First-principles data

cluster of 5 Co atoms on the bare monoclinic HfO2(-111) surface, lowest flat-lying form by r2SCAN+rVV10 (remark: the flat form isn't level) -> shortest Co-Co bond length in the cluster 2.22 Å, shortest bond length to surface O 1.92 Å, Σq_Bader over the cluster atoms 0.45 e, ms of the cluster (Hirshfeld, net) 10.9 μB, adhesion energy relative to the free cluster frozen in its supported geometry (positive = bound) 6.30 eV
cobalt cluster (n = 5) on a bare TaN(100) substrate in the distorted cubic phase, lowest flat-lying form by DFT (PBEsol) (remark: the program warned about an electronic state; a soft, vacancy-free slab, unlike the real crystal; the flat form isn't level) -> shortest Co-Co bond length in the cluster 2.21 Å, shortest bond length to surface N 1.79 Å, Σq_Bader over the cluster atoms -0.69 e, ms of the cluster (Hirshfeld, net) 5.4 μB, adhesion energy relative to the free cluster frozen in its supported geometry (positive = bound) 9.68 eV
a 2-atom Co cluster on Si(100)-(2×1), with one H on each dimer atom, lowest form found, including any reaction with the surface by r2SCAN+rVV10 (remark: an atom lies within the surface; it reacts with the surface, and a lower structure may well be missing) -> shortest Co-Co bond length in the cluster 2.30 Å, shortest bond length to surface Si 2.28 Å, Σq_Bader over the cluster atoms -0.32 e, ms of the cluster (Hirshfeld, net) 2.0 μB, adhesion energy relative to the free cluster frozen in its supported geometry (positive = bound) 5.09 eV
4-atom Co nucleus on a Pt(111) substrate, lowest flat-lying form by r2SCAN+rVV10 -> shortest Co-Co bond length in the cluster 2.38 Å, shortest bond length to surface Pt 2.46 Å, Σq_Bader over the cluster atoms 1.63 e, ms of the cluster (Hirshfeld, net) 9.1 μB, adhesion energy relative to the free cluster frozen in its supported geometry (positive = bound) 10.58 eV
Co_4 cluster on the clean RuO2(110) surface, lowest flat-lying form by DFT (PBEsol) (remark: the slab's magnetism may be an artefact) -> shortest Co-Co bond length in the cluster 2.18 Å, shortest bond length to surface O 1.85 Å, Σq_Bader over the cluster atoms 1.92 e, ms of the cluster (Hirshfeld, net) 7.8 μB, adhesion energy relative to the free cluster frozen in its supported geometry (positive = bound) 9.30 eV
Co_2 cluster on 1L-WS2, lowest heaped or upright form by r2SCAN+rVV10 -> shortest Co-Co bond length in the cluster 2.19 Å, shortest bond length to surface S 2.20 Å, Σq_Bader over the cluster atoms 0.38 e, ms of the cluster (Hirshfeld, net) 4.0 μB, adhesion energy relative to the free cluster frozen in its supported geometry (positive = bound) 2.19 eV
Co3 cluster adsorbed on the bare TiN(111) surface with Ti termination, lowest flat-lying form by DFT (PBEsol) (remark: the program warned about an electronic state; the slab's magnetism may be an artefact; its magnetic state differs between methods) -> shortest Co-Co bond length in the cluster 2.42 Å, shortest bond length to surface Ti 2.33 Å, Σq_Bader over the cluster atoms -2.06 e, ms of the cluster (Hirshfeld, net) 2.1 μB, adhesion energy relative to the free cluster frozen in its supported geometry (positive = bound) 10.82 eV
3-atom Co cluster on Ru(0001), with a full layer of H in fcc hollows, lowest form found, including any reaction with the surface by r2SCAN+rVV10 (remark: it reacts with the surface, and a lower structure may well be missing) -> shortest Co-Co bond length in the cluster 2.40 Å, shortest bond length to surface H 1.77 Å, Σq_Bader over the cluster atoms 1.36 e, ms of the cluster (Hirshfeld, net) 5.7 μB, adhesion energy relative to the free cluster frozen in its supported geometry (positive = bound) 7.55 eV
Co_2 cluster on 1L-MoSe2, lowest heaped or upright form by r2SCAN+rVV10 -> shortest Co-Co bond length in the cluster 2.18 Å, shortest bond length to surface Se 2.31 Å, Σq_Bader over the cluster atoms 0.29 e, ms of the cluster (Hirshfeld, net) 4.1 μB, adhesion energy relative to the free cluster frozen in its supported geometry (positive = bound) 2.14 eV